Crystal  System  Theory  Remark  Binding energy (positive if bound) relative to interstitial F 5.2 Å into the amorphous Al2O3 (Fermi level at the VBM of β-Ga2O3) [eV]  Binding energy (positive if bound) relative to interstitial F 5.2 Å into the amorphous Al2O3 (Fermi level at mid-gap of β-Ga2O3) [eV]  Binding energy (positive if bound) relative to interstitial F 5.2 Å into the amorphous Al2O3 (Fermi level at the CBM of β-Ga2O3) [eV]
O vacancy plus F close to the interface between amorphous Al2O3 and β-phase Ga2O3(-201)  3.1 angstroms inside the Al2O3 (amorphous) from interface 1  HSE06  one site in one model; a lower structure may be missing; not checked against measurements  2.55  2.55  2.55